Crystal & Case & Functional & Remark & Quadrupole coupling C_Q of ¹⁷O [MHz] \\
\hline
amorphous InGaZnO4 & O atom (bonded to 1 In, 1 Ga and 1 Zn at 1.82 to 2.06 Å), defect-free, quenched sample 1 & HSE06 on r2SCAN geometries & such values missed their lab check; a learned potential made the glass & -4.75 \\